First-principles data

We ran DFT (r2SCAN) on the (100) surface of YRh2 (space group Fd-3m) (ending in Y over 2 Rh and, on the other side, ending in 2 Rh over Y) and found that its average surface formation energy is 2.02 J/m² and its average tensile surface stress (τ_11 + τ_22)/2 is 2.2 N/m.
When the cubic SrRuO3(221) surface (space group Pm-3m, cubic) (terminated by a half-occupied layer of RuO2 over SrO) is calculated with DFT (r2SCAN), the displacement of surface ruthenium atoms away from the middle of the slab is -0.48 Å and the displacement of surface oxygen atoms away from the middle of the slab is -0.37 Å.